Computed values

* amorphous Al46Hf32Si22 oxide: r2SCAN+rVV10 (remark: a learned potential made the glass) vibrational specific heat (harmonic, T = 100 K) 0.156 J/(g K), vibrational specific heat (harmonic, T = 150 K) 0.249 J/(g K), vibrational specific heat (harmonic, T = 200 K) 0.329 J/(g K), vibrational specific heat (harmonic, T = 250 K) 0.393 J/(g K), vibrational specific heat (harmonic, T = 300 K) 0.443 J/(g K), vibrational specific heat (harmonic, T = 400 K) 0.513 J/(g K)
* amorphous SiO2-K2O-Na2O (molar ratio 75.8:18.6:5.6): r2SCAN+rVV10 (remark: a learned potential made the glass) vibrational specific heat (harmonic, T = 500 K) 0.927 J/(g K), vibrational specific heat (harmonic, T = 600 K) 0.976 J/(g K)
* amorphous SiO2-MgO (molar ratio 64:36): r2SCAN+rVV10 (remark: a learned potential made the glass) vibrational specific heat (harmonic, T = 500 K) 1.01 J/(g K), vibrational specific heat (harmonic, T = 600 K) 1.06 J/(g K)
* amorphous Si65Y24Al11 oxide: r2SCAN+rVV10 (remark: a learned potential made the glass) vibrational specific heat (harmonic, T = 500 K) 0.800 J/(g K), vibrational specific heat (harmonic, T = 600 K) 0.846 J/(g K)
* amorphous N0.5Si0.4H0.1 (mass density 2.869 g cm⁻³): r2SCAN+rVV10 (remark: a learned potential made the glass) vibrational specific heat (harmonic, T = 500 K) 1.01 J/(g K), vibrational specific heat (harmonic, T = 600 K) 1.09 J/(g K)
* amorphous Si64B26La10 oxide: r2SCAN+rVV10 (remark: a learned potential made the glass) vibrational specific heat (harmonic, T = 100 K) 0.254 J/(g K), vibrational specific heat (harmonic, T = 150 K) 0.379 J/(g K), vibrational specific heat (harmonic, T = 200 K) 0.485 J/(g K), vibrational specific heat (harmonic, T = 250 K) 0.575 J/(g K), vibrational specific heat (harmonic, T = 300 K) 0.652 J/(g K), vibrational specific heat (harmonic, T = 400 K) 0.771 J/(g K)
* amorphous HfO2-Al2O3-SiO2-ZrO2 (molar ratio 69.7:12.4:9:9): r2SCAN+rVV10 (remark: a learned potential made the glass) vibrational specific heat (harmonic, T = 100 K) 0.130 J/(g K), vibrational specific heat (harmonic, T = 150 K) 0.199 J/(g K), vibrational specific heat (harmonic, T = 200 K) 0.256 J/(g K), vibrational specific heat (harmonic, T = 250 K) 0.300 J/(g K), vibrational specific heat (harmonic, T = 300 K) 0.333 J/(g K), vibrational specific heat (harmonic, T = 400 K) 0.377 J/(g K)
* amorphous Ge20Sb7S50Te23: r2SCAN+rVV10 (remark: a learned potential made the glass) vibrational specific heat (harmonic, T = 100 K) 0.218 J/(g K), vibrational specific heat (harmonic, T = 150 K) 0.271 J/(g K), vibrational specific heat (harmonic, T = 200 K) 0.302 J/(g K), vibrational specific heat (harmonic, T = 250 K) 0.321 J/(g K), vibrational specific heat (harmonic, T = 300 K) 0.332 J/(g K), vibrational specific heat (harmonic, T = 400 K) 0.345 J/(g K)
* amorphous Si0.44Al0.33Ca0.23O0.64N0.64: r2SCAN+rVV10 (remark: a learned potential made the glass) vibrational specific heat (harmonic, T = 500 K) 0.937 J/(g K), vibrational specific heat (harmonic, T = 600 K) 0.990 J/(g K)
* amorphous Se70Ge19In11: r2SCAN+rVV10 (remark: a learned potential made the glass) vibrational specific heat (harmonic, T = 500 K) 0.299 J/(g K), vibrational specific heat (harmonic, T = 600 K) 0.301 J/(g K)
* amorphous Nb2O5-TiO2-BaO-SiO2 (molar ratio 41.8:25.5:18.4:14.2): r2SCAN+rVV10 (remark: a learned potential made the glass) vibrational specific heat (harmonic, T = 100 K) 0.207 J/(g K), vibrational specific heat (harmonic, T = 150 K) 0.307 J/(g K), vibrational specific heat (harmonic, T = 200 K) 0.385 J/(g K), vibrational specific heat (harmonic, T = 250 K) 0.443 J/(g K), vibrational specific heat (harmonic, T = 300 K) 0.488 J/(g K), vibrational specific heat (harmonic, T = 400 K) 0.547 J/(g K)
* amorphous Si50B22Mg18Al10 oxide: r2SCAN+rVV10 (remark: a learned potential made the glass) vibrational specific heat (harmonic, T = 500 K) 1.04 J/(g K), vibrational specific heat (harmonic, T = 600 K) 1.11 J/(g K)
* amorphous Ta65N35: r2SCAN meta-GGA (remark: a learned potential made the glass; some cells are partly ordered) vibrational specific heat (harmonic, T = 100 K) 0.101 J/(g K), vibrational specific heat (harmonic, T = 150 K) 0.129 J/(g K), vibrational specific heat (harmonic, T = 200 K) 0.148 J/(g K), vibrational specific heat (harmonic, T = 250 K) 0.161 J/(g K), vibrational specific heat (harmonic, T = 300 K) 0.171 J/(g K), vibrational specific heat (harmonic, T = 400 K) 0.183 J/(g K)
* amorphous C64H26B10 at 2.076 g/cm³: r2SCAN+rVV10 (remark: a learned potential made the glass) vibrational specific heat (harmonic, T = 500 K) 1.53 J/(g K), vibrational specific heat (harmonic, T = 600 K) 1.75 J/(g K)
* amorphous Ta2O5-BaO-Ga2O3-GeO2 (molar ratio 39.7:29:13:18.3): r2SCAN+rVV10 (remark: a learned potential made the glass) vibrational specific heat (harmonic, T = 100 K) 0.150 J/(g K), vibrational specific heat (harmonic, T = 150 K) 0.212 J/(g K), vibrational specific heat (harmonic, T = 200 K) 0.260 J/(g K), vibrational specific heat (harmonic, T = 250 K) 0.296 J/(g K), vibrational specific heat (harmonic, T = 300 K) 0.323 J/(g K), vibrational specific heat (harmonic, T = 400 K) 0.360 J/(g K)
* amorphous Te85Sb15: r2SCAN+rVV10 (remark: a learned potential made the glass) vibrational specific heat (harmonic, T = 100 K) 0.169 J/(g K), vibrational specific heat (harmonic, T = 150 K) 0.183 J/(g K), vibrational specific heat (harmonic, T = 200 K) 0.189 J/(g K), vibrational specific heat (harmonic, T = 250 K) 0.192 J/(g K), vibrational specific heat (harmonic, T = 300 K) 0.193 J/(g K), vibrational specific heat (harmonic, T = 400 K) 0.195 J/(g K)
* amorphous Hf0.34Al0.31Si0.29La0.06O1.48N0.22: r2SCAN+rVV10 (remark: a learned potential made the glass) vibrational specific heat (harmonic, T = 100 K) 0.150 J/(g K), vibrational specific heat (harmonic, T = 150 K) 0.234 J/(g K), vibrational specific heat (harmonic, T = 200 K) 0.304 J/(g K), vibrational specific heat (harmonic, T = 250 K) 0.361 J/(g K), vibrational specific heat (harmonic, T = 300 K) 0.405 J/(g K), vibrational specific heat (harmonic, T = 400 K) 0.467 J/(g K)
* amorphous La2O3-Nb2O5-BaO (molar ratio 44.2:32.7:23): r2SCAN+rVV10 (remark: a learned potential made the glass) vibrational specific heat (harmonic, T = 500 K) 0.424 J/(g K), vibrational specific heat (harmonic, T = 600 K) 0.435 J/(g K)
* amorphous Sb30Se70: r2SCAN+rVV10 (remark: a learned potential made the glass) vibrational specific heat (harmonic, T = 100 K) 0.207 J/(g K), vibrational specific heat (harmonic, T = 150 K) 0.238 J/(g K), vibrational specific heat (harmonic, T = 200 K) 0.251 J/(g K), vibrational specific heat (harmonic, T = 250 K) 0.258 J/(g K), vibrational specific heat (harmonic, T = 300 K) 0.262 J/(g K), vibrational specific heat (harmonic, T = 400 K) 0.266 J/(g K)
* amorphous SnO2-Al2O3-In2O3-ZnO (molar ratio 52.6:16.7:11.5:19.2): r2SCAN+rVV10 (remark: a learned potential made the glass) vibrational specific heat (harmonic, T = 100 K) 0.173 J/(g K), vibrational specific heat (harmonic, T = 150 K) 0.262 J/(g K), vibrational specific heat (harmonic, T = 200 K) 0.335 J/(g K), vibrational specific heat (harmonic, T = 250 K) 0.390 J/(g K), vibrational specific heat (harmonic, T = 300 K) 0.431 J/(g K), vibrational specific heat (harmonic, T = 400 K) 0.485 J/(g K)
* amorphous Ta2O5-Ga2O3-HfO2 (molar ratio 49.1:26.3:24.6): r2SCAN+rVV10 (remark: a learned potential made the glass) vibrational specific heat (harmonic, T = 100 K) 0.138 J/(g K), vibrational specific heat (harmonic, T = 150 K) 0.202 J/(g K), vibrational specific heat (harmonic, T = 200 K) 0.251 J/(g K), vibrational specific heat (harmonic, T = 250 K) 0.289 J/(g K), vibrational specific heat (harmonic, T = 300 K) 0.318 J/(g K), vibrational specific heat (harmonic, T = 400 K) 0.356 J/(g K)
* amorphous SiO2-P2O5-Y2O3 (molar ratio 67.5:17.2:15.2): r2SCAN+rVV10 (remark: a learned potential made the glass) vibrational specific heat (harmonic, T = 500 K) 0.804 J/(g K), vibrational specific heat (harmonic, T = 600 K) 0.852 J/(g K)
* amorphous SnO2-In2O3-SiO2 (molar ratio 46.1:21.2:32.7): r2SCAN+rVV10 (remark: a learned potential made the glass) vibrational specific heat (harmonic, T = 500 K) 0.500 J/(g K), vibrational specific heat (harmonic, T = 600 K) 0.520 J/(g K)
* amorphous Al2O3-HfO2 (molar ratio 73.9:26.1): r2SCAN+rVV10 (remark: a learned potential made the glass) vibrational specific heat (harmonic, T = 500 K) 0.721 J/(g K), vibrational specific heat (harmonic, T = 600 K) 0.758 J/(g K)
* amorphous SiO2-P2O5-Al2O3 (molar ratio 83:8.8:8.2): r2SCAN+rVV10 (remark: a learned potential made the glass; the cells have voids) vibrational specific heat (harmonic, T = 100 K) 0.262 J/(g K), vibrational specific heat (harmonic, T = 150 K) 0.413 J/(g K), vibrational specific heat (harmonic, T = 200 K) 0.540 J/(g K), vibrational specific heat (harmonic, T = 250 K) 0.647 J/(g K), vibrational specific heat (harmonic, T = 300 K) 0.737 J/(g K), vibrational specific heat (harmonic, T = 400 K) 0.875 J/(g K)
* amorphous Nb2O5-TeO2 (molar ratio 5.8:94.2): r2SCAN+rVV10 (remark: a learned potential made the glass) vibrational specific heat (harmonic, T = 500 K) 0.439 J/(g K), vibrational specific heat (harmonic, T = 600 K) 0.452 J/(g K)
* Co58Nb16Si16B10 glass: r2SCAN meta-GGA (remark: a learned potential made the glass) vibrational specific heat (harmonic, T = 100 K) 0.209 J/(g K), vibrational specific heat (harmonic, T = 150 K) 0.296 J/(g K), vibrational specific heat (harmonic, T = 200 K) 0.348 J/(g K), vibrational specific heat (harmonic, T = 250 K) 0.379 J/(g K), vibrational specific heat (harmonic, T = 300 K) 0.399 J/(g K), vibrational specific heat (harmonic, T = 400 K) 0.422 J/(g K)
* amorphous Ge26Se50Te24: r2SCAN+rVV10 (remark: a learned potential made the glass) vibrational specific heat (harmonic, T = 500 K) 0.275 J/(g K), vibrational specific heat (harmonic, T = 600 K) 0.277 J/(g K)
* amorphous Si0.84B0.1Ba0.06O0.45N0.96: r2SCAN+rVV10 (remark: a learned potential made the glass) vibrational specific heat (harmonic, T = 500 K) 0.866 J/(g K), vibrational specific heat (harmonic, T = 600 K) 0.928 J/(g K)
* amorphous SiO2-Y2O3-Al2O3 (molar ratio 63.9:21.1:15): r2SCAN+rVV10 (remark: a learned potential made the glass) vibrational specific heat (harmonic, T = 100 K) 0.227 J/(g K), vibrational specific heat (harmonic, T = 150 K) 0.353 J/(g K), vibrational specific heat (harmonic, T = 200 K) 0.455 J/(g K), vibrational specific heat (harmonic, T = 250 K) 0.538 J/(g K), vibrational specific heat (harmonic, T = 300 K) 0.604 J/(g K), vibrational specific heat (harmonic, T = 400 K) 0.698 J/(g K)
* amorphous Ta48Ti26W26 oxide: r2SCAN+rVV10 (remark: a learned potential made the glass) vibrational specific heat (harmonic, T = 100 K) 0.147 J/(g K), vibrational specific heat (harmonic, T = 150 K) 0.216 J/(g K), vibrational specific heat (harmonic, T = 200 K) 0.269 J/(g K), vibrational specific heat (harmonic, T = 250 K) 0.309 J/(g K), vibrational specific heat (harmonic, T = 300 K) 0.340 J/(g K), vibrational specific heat (harmonic, T = 400 K) 0.382 J/(g K)
* amorphous Si52La25Zr23 oxide: r2SCAN+rVV10 (remark: a learned potential made the glass) vibrational specific heat (harmonic, T = 500 K) 0.602 J/(g K), vibrational specific heat (harmonic, T = 600 K) 0.631 J/(g K)